{"formula": "OH/H-terminated Si(100)-(2×1) (one of each per dimer, all OH on the same side of the dimer row)", "case": "band of the Si-H stretch of SiH bonded to three Si (2 modes per cell) at the reacting site after the step O-H* + MoO2Cl2 → O-MoO2Cl* + HCl, A_cell = 1.2 nm²", "xc": "PBEsol", "remark": "not checked against measurements; the product may have lower forms", "IR intensity per cell with the field normal to the surface [km/mol]": 15}
{"formula": "amorphous SiO2 with 4.1 OH per nm²", "case": "band of the Si-O stretch of OH bonded to Si (mixed with the motion of the slab's own bonds; bend of OH bonded to Si; one mode per cell) at the reacting site after the step O-H* + SiHCl3 → O-SiHCl2* + HCl, 1.5 nm² cell", "xc": "rev-vdW-DF2", "remark": "not checked against measurements; one small patch, and a learned potential made the glass; the product may have lower forms; less sure, as it couples to atoms that were held", "IR intensity per cell with the field normal to the surface [km/mol]": 1.7}